| compound | space group | case | method | remark | result |
|---|---|---|---|---|---|
| 4H-SiC | - | Cr_i diffusion, path: the lowest for long-range travel within one plane, charge 0 | DFT (r2SCAN) | a change of spin could lower the barrier; not checked against measurements | migration barrier 3.16 eV; migration volume (positive if pressure raises the barrier) 9.8 Å³ |
| a single Cu adatom on monolayer 1T-SnS2 | - | - | r2SCAN+rVV10 | - | distance to the nearest S atom (at its lowest site) 2.23 Å; height above the clean surface's outermost atom (at its lowest site) 0.10 Å; Bader charge (at its lowest site) 0.46 e; magnitude of its Hirshfeld spin moment (at its lowest site) 0.17 μB |
| tetragonal YC2 | I4/mmm, #139 | r2SCAN-relaxed structure | LAK + Boltzmann transport with a constant mean free path | not checked against measurements | transverse orbital magnetoresistance Δρ/ρ (averaged over three axes, with field times mean free path at 100 T nm) 0.87 %; transverse orbital magnetoresistance Δρ/ρ (averaged over three axes, with field times mean free path at 1000 T nm) 15 %; longitudinal orbital magnetoresistance Δρ/ρ (averaged over three axes, with field times mean free path at 100 T nm) 0.15 %; longitudinal orbital magnetoresistance Δρ/ρ (averaged over three axes, with field times mean free path at 1000 T nm) 3.5 % |
| Ti-doped m-HfO2 (P21/c), 6.25 cat% Ti | - | stress-free, Hf30Ti2O64 SQS supercell, one configuration | r2SCAN+rVV10 | - | effective coordination number of Ti 5.8; mean bond length of Ti 2.012 Å; effective coordination number of Hf 6.7; mean bond length of Hf 2.124 Å; effective coordination number of O 3.4; mean bond length of O 2.117 Å |